At the vdW-DF-cx level, a (101) slab of RhCu4Zn5 intermetallic in P4/mmm (11.6-Å-thick slab) (remark: doubtful) shows a density of states within about 0.2 eV of the Fermi energy of 0.313 states/eV per atom. At the r²SCAN+D3(BJ) level, the (11-20) Nb4C2SiGe surface in P-6m2 (6.4-Å-thick slab) (remark: doubtful) shows a density of states within about 0.2 eV of the Fermi energy of 0.516 states/eV per atom. According to r²SCAN+rVV10, V4CrMn intermetallic in P4/mmm has a density of states within about 0.2 eV of the Fermi energy of 0.828 states/eV per atom. According to r²SCAN+rVV10, a (010) slab of Y2Ni2Sn intermetallic in Immm (11.1-Å-thick slab) has a density of states within about 0.2 eV of the Fermi energy of 0.665 states/eV per atom. According to r²SCAN+SOC, uranium rhodium germanide (URh2Ge2) in P4/nmm (remark: not the ground state) has a density of states within about 0.2 eV of the Fermi energy of 0.944 states/eV per atom, a maximum local spin moment of 2.234 μ_B and a largest orbital moment magnitude on any atom of 1.388 μ_B. According to r²SCAN, a (110) slab of Mg3Sc4Al intermetallic in P4/mmm (7.4-Å-thick slab) has a density of states within about 0.2 eV of the Fermi energy of 1.205 states/eV per atom. According to rev-vdW-DF2, a free-standing 2D crystal of tin selenide (Sn2Se3) in P-3m1 (2-layer) has a density of states within about 0.2 eV of the Fermi energy of 0.410 states/eV per atom. According to r²SCAN, a (010) slab of titanium indium selenide (Ti3In2Se6) in C2/m (10.6-Å-thick slab) has a density of states within about 0.2 eV of the Fermi energy of 0.551 states/eV per atom.